Calculations on P substituting for Se (2-fold site) in PtTeSe4 in C2/m (1 in 24) with HSE06+D3(BJ) (remark: doubtful: it includes the strain energy of another functional's geometry) yield a substitution energy of 0.4 eV. Calculations on substitutional Ir on the Pt site (Ir_Pt) in tetragonal Pt2AgSe4 in I41/amd, no. 141 (1 in 8) with MS-PBEl (remark: doubtful: it includes the strain energy of another functional's geometry) yield a substitution energy of -0.2 eV. With PET-OMat-S (machine-learned potential), we obtain for substitutional Fe on the Mo site (Fe_Mo) in tetragonal MgMoIr2 in P4/mmm, no. 123 (1 in 8) a substitution energy of 0.8 eV. Calculations on substitutional Si on the Al site (Si_Al) (5-fold site) in tetragonal BaAl4 in I4/mmm, no. 139 (under -1.5% of biaxial strain in the (001) plane, 1 in 20) with PET-MAD-S 1.6 (machine-learned potential) yield a substitution energy of -0.2 eV. Calculations on Ti substituting for Nb (site 3 of 3) in CaNb3O8 in P1 (1 in 9) with DFT (PBEsol) (remark: doubtful: it relaxed to a cell whose proportions differ from the given one's by over 8%) yield a substitution energy of -1.7 eV. With BEEF-vdW, we obtain for substitutional Pt on the Pd site (Pt_Pd) (site 3 of 3) in trigonal HfPd3Te7Se in P3m1, no. 156 (1 in 9) (remark: doubtful: it includes the strain energy of another functional's geometry) a substitution energy of -0.3 eV. Calculations on substitutional Ni on the vanadium site (Ni_V) in spinel Mg2VO4 (1 in 4) with DFT (PBEsol) yield a substitution energy of 4.3 eV. Calculations on substitutional Zn on the Al site (Zn_Al) in orthorhombic BaMg5Al2 in Immm, no. 71 (1 in 16) with r2SCAN+D3(BJ)-ATM yield a substitution energy of -0.1 eV. With r2SCAN+SOC, we obtain for substitutional Li on the Zn site (Li_Zn) (next to 4 Ag, 2 Al and 6 Zn) in tetragonal Ag2Zn5Al in I4/mmm, no. 139 (1 in 20) (remark: doubtful: it includes the strain energy of another functional's geometry) a substitution energy of -0.8 eV. Calculations on Ga substituting for Si in reidite (ZrSiO4) in I41/a (1 in 10) with optB88-vdW (remark: doubtful: it includes the strain energy of another functional's geometry) yield a substitution energy of 4.6 eV. With HSE06 hybrid DFT, we obtain for substitutional Pb on the Mg site (Pb_Mg) in spinel Mg2GeO4 (1 in 16) a substitution energy of 6.8 eV. Calculations on substitutional Mn on the Co site (Mn_Co) in tetragonal CoAl5 in I4/mcm, no. 140 (1 in 4) with PET-OMat-S (machine-learned potential) yield a substitution energy of 1.0 eV. Calculations on substitutional Ga on the Sn site (Ga_Sn) in tetragonal SnGe4 in I41/a, no. 88 (1 in 6) with r2SCAN meta-GGA yield a substitution energy of 0.0 eV. With LAK, we obtain for substitutional Bi on the Te site (Bi_Te) (site 2 of 4) in monoclinic Ge7SSe2Te4 in Cm, no. 8 (1 in 12) (remark: doubtful: it includes the strain energy of another functional's geometry) a substitution energy of 0.8 eV. With DFT (PBEsol), we obtain for substitutional I on the Se site (I_Se) (site 2 of 2) in triclinic Y6Ge2SbSe3 in P-1, no. 2 (1 in 12) a substitution energy of 1.5 eV. With r2SCAN+SOC, we obtain for substitutional vanadium on the Hf site (next to 3 N) in monoclinic Hf3Zr3CN3 in Cm, no. 8 (1 in 9) (remark: doubtful: it includes the strain energy of another functional's geometry) a substitution energy of 1.3 eV.